Simulation summary

shorted metal-ferroelectric-metal structure of Pca2_1 Hf0.5Zr0.5O2(001) with Hf(0001) as top and bottom electrodes, 8 cation planes thick, ordered alloy, hcp Hf strained to fit the film, abrupt single-domain model, polarization counted from cubic fluorite, polarized from bottom to top, with one O moved from the film's outermost layer into the electrode at the bottom interface, one per 79 Å², neutral cell by r2SCAN+rVV10 (remark: not checked against measurements; the electrode is strained by up to 5.1%) → nearest Zr-to-vacancy distance (relaxed) 2.16 angstrom, nearest O-to-vacancy distance (relaxed) 2.72 angstrom, nearest Hf-to-vacancy distance (relaxed) 2.02 angstrom, shortest O–Hf separation of the relocated O after relaxation 2.17 angstrom